Calculated properties

Calculations on the reaction Ru(tmm)(CO)3 → Ru(tmm)(CO)2* + CO (Ru(tmm)(CO)3 = tricarbonyl(trimethylenemethane)ruthenium) on hydroxylated monoclinic HfO2(-111), with 2.3 terminal OH and 2.3 bridging OH per nm² (1.31 nm² cell) with optB88-vdW//r²SCAN+rVV10 (remark: r2SCAN+rVV10 missed its lab check on barriers) yield an activation barrier (from the adsorbed state) of 1.40 eV and a transition-state energy (relative to the separated reactants) of 0.50 eV.
Calculations on the reaction O-H* + Al(iBu)3 → O-Al(iBu)2* + isobutane (Al(iBu)3 = triisobutylaluminium) at a full inhibitor layer of (dimethylamino)trimethylsilane (bound by SiMe3(NMe2) + H* → SiC3H9* + C2H7N; 0.7 per nm²) on methylated a-SiO2 representing SiOCH, with surface densities of 2.8 nm⁻² for Si-CH3 and 1.4 nm⁻² for OH (1.45 nm² slab cell, gas phase at 10 Pa) with transition-state theory on optB88-vdW//r²SCAN+rVV10 (remark: not checked against measurements; one patch of a glass that a learned potential made; the slab may have a lower form; with estimated vibrations) yield a Arrhenius activation energy of the reaction from the adsorbed state (250 °C) of 1.48 eV, a log10 of the rate constant of the reaction from the adsorbed state in s⁻¹ (250 °C) of -2.5, a log10 of the reverse rate constant in s⁻¹ (250 °C) of -11.7, a log10 of the rate constant of desorption of the gaseous product in s⁻¹ (250 °C) of 11.7 and a log10 of the reaction probability per collision (250 °C) of -11.4.
Calculations on the reaction Si2Cl6 → SiCl3* + SiCl3* at a full inhibitor layer of aniline (bound by aniline → C6H6N* + ½ H2; 4.5 per nm²) on clean (100)-oriented TiN surface (1.78 nm² slab cell, gas phase at 10 Pa) with transition-state theory on optB88-vdW//r²SCAN+rVV10 (remark: not checked against measurements; a higher saddle may lie on the way; a product has no bond to the surface, and might desorb; its electronic state is in doubt; other bonds change too; the inhibitors move aside, over an unknown barrier; the product can fall back, so it assumes a further step that takes 1 s; with estimated vibrations) yield a log10 of the net rate per site in s⁻¹, ignoring competing reactions (250 °C) of -35.1, a log10 of the net rate per site in s⁻¹, ignoring competing reactions (400 °C) of -30.4 and a log10 of the net rate per site in s⁻¹, ignoring competing reactions (550 °C) of -27.3.
Calculations on the reaction Hf(NMe2)4 → C8H23HfN4* + H* (by C-H scission; Hf(NMe2)4 = tetrakis(dimethylamido)hafnium) at a full inhibitor layer of 1,2-ethanedithiol (bound by ethanedithiol → C2H5S2* + ½ H2; 3.2 per nm²), less one molecule per cell, on bare ruthenium(0001) (1.57 nm² slab cell, gas phase at 10 Pa) with transition-state theory on rev-vdW-DF2//r²SCAN+rVV10 (remark: not checked against measurements; with estimated vibrations) yield a log10 of the rate constant of the reaction from the adsorbed state in s⁻¹ (250 °C) of 1.9.